monoclinic CrCuSr₂F₉ (P2₁, #4) | PBE+U | lattice parameter a 5.786 Å | b 7.477 Å | unit cell dimension c 8.595 Å | β angle of the conventional unit cell 93.70 deg